We ran r2SCAN+rVV10 on NaBaH in P4/nmm and found that its atomic volume is 34.1 Å^3/atom.
When Y$_2$Ag$_3$SbSe$_6$ in C2/m is calculated with DFT-r2SCAN, the atomic volume is 24.0 Å^3/atom.
When Sc$_8$Te in I4/mmm is calculated with DFT-r2SCAN, the atomic volume is 24.1 Å^3/atom.
When CaAu$_8$ in I4/mmm is calculated with DFT-r2SCAN, the atomic volume is 18.4 Å^3/atom.
When InSbI$_4$ in C2/m is calculated with r2SCAN+rVV10, the atomic volume is 41.7 Å^3/atom.
When Hf$_3$Ti$_4$Sn$_2$ in C2/m is calculated with DFT-r2SCAN, the atomic volume is 19.8 Å^3/atom.
We ran DFT-r2SCAN on RuO$_2$F in Pnna and found that its atomic volume is 13.3 Å^3/atom.
When K2TcN3 in Cmcm is calculated with DFT-r2SCAN, the atomic volume is 20.0 Å^3/atom.
We ran r2SCAN+rVV10 on Rb$_3$K$_2$InI$_6$ in C2/m and found that its atomic volume is 45.5 Å^3/atom.
We ran DFT-r2SCAN on Fe$_2$Ni$_3$Zn in P4/mmm and found that its atomic volume is 11.3 Å^3/atom.
When SrYNpO6 in P-31c is calculated with DFT-r2SCAN, the atomic volume is 16.2 Å^3/atom.
We ran DFT-r2SCAN on Y12Si5S28 in P1 and found that its atomic volume is 21.1 Å^3/atom.
When SrC$_4$O$_4$·3H$_2$O in P$\bar{1}$ is calculated with r2SCAN+rVV10, the atomic volume is 9.7 Å^3/atom.
We ran r2SCAN+U on Li$_4$CoIrO$_6$ in C2 and found that its atomic volume is 8.6 Å^3/atom.
When La$_4$ON$_2$ in R$\bar{3}$m is calculated with r2SCAN+rVV10, the atomic volume is 21.2 Å^3/atom.
We ran DFT-r2SCAN on Sc$_2$Ru$_2$Al in Immm and found that its atomic volume is 17.6 Å^3/atom.
When MgInF$_3$ in Pm$\bar{3}$m is calculated with DFT-r2SCAN, the atomic volume is 13.5 Å^3/atom.
When Ti$_3$VSe$_8$ in R$\bar{3}$m is calculated with r2SCAN+rVV10, the atomic volume is 22.3 Å^3/atom.
When La8Ir3PTe3 in R-3m is calculated with r2SCAN+rVV10, the atomic volume is 31.7 Å^3/atom.
We ran DFT-r2SCAN on Sr$_2$MgS$_3$ in P$\bar{3}$m1 and found that its atomic volume is 24.0 Å^3/atom.
We ran DFT-r2SCAN on Zr$_2$Pd$_4$Cu$_3$ in C2/m and found that its atomic volume is 15.1 Å^3/atom.
We ran r2SCAN+U on Co2O3 in R-3 and found that its atomic volume is 9.1 Å^3/atom.
We ran r2SCAN+rVV10 on CsTlCu$_2$I$_4$ in I222 and found that its atomic volume is 39.0 Å^3/atom.
When La$_5$BiS$_4$ in I4/mmm is calculated with r2SCAN+rVV10, the atomic volume is 27.6 Å^3/atom.